PbGeCl4 (space group Pmn21, #31) / RPBE / hole conductivity effective mass (directional harmonic mean): 2.829 m_0
Ni3Ga4 (space group C2/m, #12), (001) facet, 13.7 Å slab / PBEsol / vacuum work function: 4.4 eV
Ca2Ti2MnO8 (space group C2/m, #12) / PBEsol / shortest interatomic distance: 1.890 Å
ferrous iodide (space group P-3m1, #164), substitutional Al impurity at the Fe site (Al_Fe), 1 out of 8 / rev-vdW-DF2 / lattice parameter a: 3.981 Å / c lattice constant: 6.618 Å / average distance from the impurity site to the 6 nearest atoms: 2.783 Å / atomic volume change ΔΩ/Ω0: 1.002 %
Fe2PtNi9 (space group P4/mmm) / PBE / N(E) within ~0.4 eV of EF: 1.092 states/eV per atom / spin polarization near the Fermi level: -54.36 % / largest on-site spin moment: 2.894 μ_B
ordered PbSe0.75S0.25, nanosheet / PBEsol / conduction band minimum below the vacuum level: 3.2 eV
MnAs (space group Pnma), (001) surface, 11.9 Å film / r2SCAN (remark: doubtful) / vacuum work function: 4.9 eV
PdNiGe (space group P4/nmm, #129), (100) facet, 5.4 Å slab / PBEsol / surface energy σ: 1.8 J/m²
PdNi (space group Pmmn, #59) / SevenNet-0 (machine-learned potential) / B0: 188 GPa
ordered MoSe1.25S0.75 (space group Cm, #8), nanosheet, 2 ML / SevenNet-0+D3(BJ) (machine-learned potential) / cleavage energy: 0.5 J/m²
ferrous sulfide (space group P4/nmm, #129), nanosheet, 2 ML / PBE (remark: doubtful) / computed Eg: 0.0 eV [experiment: bulk FeS (phase not stated): band gap 0.1 eV]
HfTaSi2 (space group R-3m), (11-20) surface, 5.5 Å film / PBEsol / N(E) within ~0.2 eV of EF: 0.688 states/eV per atom
calcium acetylide-II, (010) facet, 8.2 Å slab / r2SCAN / valence band maximum below the vacuum level: 5.6 eV
NiFe (space group Pmmn), (100) surface, 5.0 Å film / PBEsol / surface energy σ: 2.7 J/m²
MnVO4 (space group Cmmm), (100) surface, 12.6 Å film / PBEsol / vacuum work function: 6.3 eV
lutetium niobate (space group I41/amd, #141), (110) facet, 10.1 Å slab / r2SCAN (remark: doubtful: it includes the strain energy of another functional's geometry) / surface energy σ: 0.9 J/m²
Ni3P2Cl2 (space group C2/m, #12), (010) facet, 4.7 Å slab / optB88-vdW / vacuum work function: 4.9 eV
La2MgIn9 (space group P-3m1), neutral La interstitial, 36-atom cell, from the pure elements / WC (remark: doubtful: it includes the strain energy of another functional's geometry) / energy of formation: -1.6 eV
Ge2BiSbTe5 (space group P1, #1), neutral Bi interstitial (Bi_i), relative to the pure elements, supercell of 36 atoms / PBEsol / energy of formation: 0.2 eV
boron nitride (space group P-6m2, #187) / rVV10 / lattice parameter a: 2.520 Å / c lattice constant: 6.598 Å / crystallographic density Dx: 2.272 g/cm3 / mean NN distance: 1.455 Å / average interlayer spacing: 3.299 Å [experiment: a = 2.504, c = 6.674 Å (α-BN, graphite type); BN (phase not stated): density 2.25 g/cm³ (300 K)]
LaMn2Si2 (space group I4/mmm, #139), (101) facet, 7.4 Å slab / PBE (remark: doubtful: it includes the strain energy of another functional's geometry) / surface energy σ: 1.8 J/m²
LiPSe2 (space group Cc, #9) / PET-MAD-S 1.6 (machine-learned potential) / Hill-averaged shear modulus GH: 15.23 GPa / isotropic Young's modulus in the Voigt–Reuss–Hill (VRH) scheme: 36.89 GPa / highest Gamma-point phonon wavenumber of the calculated cell: 399.1 cm⁻¹ / Voigt-Reuss-Hill Poisson ratio ν_VRH: 0.211 / polycrystalline longitudinal sound velocity: 3.348 km s⁻¹ / transverse elastic wave velocity in the polycrystal: 2.026 km s⁻¹
CoNi3Si8 (space group Pmmm, #47), neutral Ni vacancy (V_Ni) (site 1 of 2), relative to the pure elements, supercell of 24 atoms / LDA (remark: doubtful: it includes the strain energy of another functional's geometry) / energy of formation: 2.8 eV
Y2Sc2Si3 (space group P-6m2, #187) / r2SCAN / N(E) within ~0.4 eV of EF: 0.455 states/eV per atom